When PaP$_2$O$_6$F$_2$ [P-3m1] is calculated with r²SCAN+rVV10, the nearest-neighbour P–O distance is 1.51 Å, the nearest-neighbour P–F distance is 1.56 Å and the nearest-neighbour Pa–O distance is 2.26 Å.